unsupported 8-cation-layer ZrO₂ (011) slab cleaved from the monoclinic P21/c phase, 2 × (O → 2 F) per face per cell, cell area 38 Å²; r²SCAN+rVV10 (remark: not checked against measurements); d_1,2 (cation layers numbered from the surface, mean of both surfaces): 1.595 Å; d_2,3 (cation layers numbered from the surface, mean of both surfaces): 2.122 Å; d_3,4 (cation layers numbered from the surface, mean of both surfaces): 1.585 Å; d_4,5 (cation layers numbered from the surface, mean of both surfaces): 2.136 Å